{"formula": "Zr6AuN4", "sg": "Cmcm", "xc": "DFT-HSE06", "computed bandgap energy [eV]": 0.00}
{"formula": "CoMg2La2", "sg": "P4/mmm", "xc": "DFT-r2SCAN", "La 5d orbital occupancy per atom": 2.6, "mean energy of the filled lanthanum 5d states measured from the Fermi level [eV]": -1.78, "La 4f orbital occupancy per atom": 0.2, "mean energy of the filled lanthanum 4f states measured from the Fermi level [eV]": -1.31, "Co 3d orbital occupancy per atom": 8.0, "mean energy of the filled cobalt 3d states measured from the Fermi level [eV]": -1.91}